Simulation summary

ordered AlP0.5As0.5 (space group #160) by PBE → average electron effective mass 0.33 m0
Sc2GeHfO6 (space group #148), at a pressure of 3 GPa by PBEsol → average electron effective mass 1.22 m0